Computed values

a (100)-oriented CH$_3$N$_5$OZn surface in Pbcm (outermost layer H, subsurface O, from the bulk band edges) was studied in r2SCAN+rVV10, where its valence band maximum below the vacuum level equals 5.1 eV.